First-principles data

intermediate species in Mo–O bond rupture via NH3 attack on MoO2(OH)-OMoO2OH (a molecular model of MoO3) in aqueous medium, 3 further explicit waters, etchant at 1 mol/L, a path on which the metal first binds the new group; at this point: with the bond whole and a new group other than water on the metal; B3LYP-D4/C-PCM; ∠(new bond, bond to LG): 157 °
the intermediate in the aqueous cleavage of the In-O bond of In(OH)F(H2O)-OIn(OH)2(H2O) (a cluster model of In2O3) by HCl, 3 further explicit waters, etchant at 1 mol/L, its parts already together, a path on which the metal first binds the new group; at this point: with the bond whole and a new group other than water on the metal; B3LYP-D4/C-PCM; ∠(new bond, bond to LG): 171 °